Calculated properties

Task: estimate the r2SCAN result for a Se substitutional on Cl (Se_Cl) in Na₃InCl₆ (R3̄, #148) (1-in-18 replacement).
Answer: ΔE_sub 2.85 eV

Q: What does HSE06 give for a Na substitutional on Pd (Na_Pd) in B2 PdAl (1-in-16 replacement)?
A: The ΔE_sub is 3.13 eV.

Task: estimate the r2SCAN+rVV10 result for Al substituting for Ga in Y5Ru2Ga (Fmmm) (1 in 4).
Answer: ΔE_sub 0.62 eV

Task: estimate the r2SCAN+SOC result for In substituting for Sn in V3Sn (P4/mmm) (1 in 8) (remark: doubtful: it includes the strain energy of another functional's geometry).
Answer: ΔE_sub 0.52 eV

Q: What does HSE06 give for a Br substitutional on Se (Br_Se) in MgZnSeTe (R3m, #160) (1-in-16 replacement) (remark: doubtful: it includes the strain energy of another functional's geometry)?
A: The ΔE_sub is 1.72 eV.

Q: What does LDA give for a Na substitutional on Ca (Na_Ca) (4-fold site) in Ca₃SnF₂ (Cmcm, #63) (1-in-12 replacement)?
A: The ΔE_sub is 1.59 eV.

Q: What does PBEsol give for an I substitutional on Te (I_Te) in Pb₄S₂SeTe (P1̄, #2) (1-in-4 replacement)?
A: The ΔE_sub is -0.14 eV.

Q: What does HSE06 give for Cd substituting for Cu in ScCuSnS3 (P21/m) (1 in 6)?
A: The ΔE_sub is 1.65 eV.

Task: estimate the BLYP result for a Si substitutional on Sb (Si_Sb) in Ba₂Sr₂Sb₂O (I4/mmm, #139) (1-in-10 replacement) (remark: doubtful: it includes the strain energy of another functional's geometry).
Answer: ΔE_sub 2.52 eV

Task: estimate the HSE06 result for Al substituting for Ga (4-fold site) in BaAu2Ga2 (P4/nmm) (1 in 16).
Answer: ΔE_sub -0.04 eV

Task: estimate the HSE06 result for a Te substitutional on Ge (Te_Ge) in orthorhombic copper germanate (1-in-6 replacement) (remark: not the ground state; doubtful: it includes the strain energy of another functional's geometry).
Answer: ΔE_sub 4.01 eV

Q: What does PET-MAD-S 1.6 (machine-learned potential) give for a Te substitutional on At (Te_At) in Ca₂AgO₆At (R3, #146) (1-in-4 replacement)?
A: The ΔE_sub is -3.62 eV.

Q: What does PBEsol give for a Mg substitutional on Al (Mg_Al) (site 1 of 2) in D022 tantalum trialuminide (1-in-27 replacement)?
A: The ΔE_sub is 0.81 eV.

Q: What does HSE06 give for Ge substituting for Ga (site 1 of 2) in AgGa2Se4 (I-4) (1 in 10) (remark: doubtful: it relaxed to a cell whose proportions differ from the given one's by over 8%)?
A: The ΔE_sub is -0.10 eV.

Q: What does HSE06 give for a Pb substitutional on In (Pb_In) in InGaAl₄Sb₆ (Pm, #6) (1-in-4 replacement) (remark: doubtful: it includes the strain energy of another functional's geometry)?
A: The ΔE_sub is 1.37 eV.

Q: What does r2SCAN give for a N substitutional on O (N_O) (3-fold site) in Na₂MnTeO₆ (R3, #146) (1-in-24 replacement) (remark: doubtful)?
A: The ΔE_sub is 4.37 eV.

Q: What does r2SCAN+SOC give for an In substitutional on Ir (In_Ir) in yttrium iridate (Y₂Ir₂O₇) (Fd3̄m, #227) (1-in-8 replacement)?
A: The ΔE_sub is -1.69 eV.

Task: estimate the vdW-DF2 result for Te substituting for Po in Sr2MgPoO6 (C2/m) (1 in 4) (remark: doubtful: it includes the strain energy of another functional's geometry).
Answer: ΔE_sub -1.70 eV

Task: estimate the PBEsol result for Cl substituting for Te (next to 1 Cd and 3 Zn) in Cd3HgZn2Te6 (Pm) (1 in 12).
Answer: ΔE_sub 0.44 eV

Q: What does r2SCAN give for Li substituting for Au in Zr3Au2Al (Fd-3m) (1 in 8) (remark: doubtful)?
A: The ΔE_sub is 1.19 eV.

Task: estimate the PBEsol result for Ag substituting for Mg (next to 2 Au, 4 Mg and 6 Pt) in Mg6Pt5Au (P2/m) (1 in 12).
Answer: ΔE_sub 1.24 eV

Task: estimate the HSE06+D3(BJ) result for a P substitutional on As (P_As) in β-arsenic tritelluride (R3̄m, #166) (1-in-14 replacement).
Answer: ΔE_sub 0.46 eV

Q: What does vdW-DF-cx give for Bi substituting for Ir in LaIrSiN (P4/nmm) (1 in 8) (remark: doubtful: it includes the strain energy of another functional's geometry)?
A: The ΔE_sub is 4.95 eV.

Task: estimate the PBEsol+D3 result for a Si substitutional on P (Si_P) (site 3 of 4) in InAl₆P₄As₃ (R3m, #160) (1-in-12 replacement) (remark: doubtful: it includes the strain energy of another functional's geometry).
Answer: ΔE_sub 2.19 eV